compound & symmetry & functional & result \\
\hline
monoclinic ScGaCl4 & P2/c, monoclinic & HSE06 & calculated minimum vertical gap between the valence and conduction bands 3.85 eV \\
monoclinic AgScF4 & P21/c, monoclinic & HSE06 & calculated minimum vertical gap between the valence and conduction bands 4.39 eV \\
rhombohedral SrBi2S4 & R-3m, rhombohedral & HSE06 & calculated minimum vertical gap between the valence and conduction bands 1.75 eV; calculated band gap with SOC 1.10 eV \\
orthorhombic InGaSe2 & Pmn21, orthorhombic & HSE06 & calculated minimum vertical gap between the valence and conduction bands 2.02 eV \\